evGW0 gives Na2[B(OH)4]Cl in P4/nmm a calculated bandgap energy of 9.3 eV. r²SCAN gives AgRb2F5 in P4/mmm a largest atomic magnetic moment of 0.77 μ_B, a saturation magnetic polarisation Js of 0.00 T and an energy of the lowest non-ferromagnetic order relative to the ferromagnetic state of -67 meV per magnetic atom. r2SCAN linear response predicts that iron oxyfluoride in Pmn21 (transition: Néel) has a Weiss constant θ from linear-response Jij of -1468 K. r²SCAN predicts that CaOs2B2 in Fdd2 has a formation energy per atom of -0.3 eV per atom. r²SCAN predicts that Ga4Au3IrGd2 in P4mm has an atomic volume of 19 A^3/atom. HSE gives Lu2LiSbO6 in P1 an atomic volume of 13 A^3/atom. r2SCAN fit to orders predicts that AgPdF3 in Imma (transition: Néel) has a Curie-Weiss temperature from energy mapping of -868 K, a spin-wave bandwidth from exchange constants fitted to magnetic orderings of 213 meV and a spin-wave velocity (total-energy mapping) of 83.0 km s⁻¹. r2SCANh gives ScLaS3 in Pnma a calculated direct band gap of 2.73 eV, a ρ of 4.07 g/cm^3 and a signed distance to the hull of all other phases (positive above) of -26 meV per atom. HSE gives manganese(III) fluoride in R-3 an Eg^HSE06 of 1.07 eV. r2SCAN+U predicts that Ni2GaOF5 in Pca21 has a total magnetic moment per atom of 0.0 μ_B/atom. GGA-PBE predicts that Zn(OH)2 in P212121 has a total magnetic moment per atom of 0.0 μ_B/atom. GGA-PBE gives Ni2KP2 in I4/mmm an atomic volume of 19 A^3/atom. GGA-PBE predicts that ErGa2 in P6/mmm has a ρ of 8.24 g/cm^3, a signed distance to the hull of all other phases (positive above) of -11 meV per atom and a density of states at the Fermi level of 0.40 per eV per atom. r²SCAN predicts that MnPt2 in Pnma has a total magnetic moment per atom of 0.0 μ_B/atom. r2SCAN+rVV10 predicts that BiCs4Cl in I41/amd has a ρ of 3.94 g/cm^3, a signed distance to the hull of all other phases (positive above) of 88 meV per atom and a cohesion energy of 2.21 eV per atom. r2SCAN+rVV10 predicts that InRbTe3 in P21/c has an atomic volume of 40 A^3/atom.